DFT results

vdW-DF run on Cu7Ge (space group Fm-3m) (remark: doubtful: the k-mesh, or the interpolation on it, may be too coarse) finished: density of states within about 0.2 eV of the Fermi level = 0.267 states/eV per atom
LAK run on α′-Ag3In, [111] axis strained uniaxially by -0.5% finished: density of states within about 0.2 eV of the Fermi level = 0.315 states/eV per atom, mean Fermi velocity = 12.24 10⁵ m/s